Within HSE06, oxygen vacancy in amorphous InGaZnO$_{4}$ (cooling rate 3 K/ps) (average of 3 O sites with 3 nearest-neighbor In) (remark: a learned potential made the glass; not checked against measurements) is found to have a lowest single-hop barrier (charge +2, the vacancy moves) of 0.40 eV.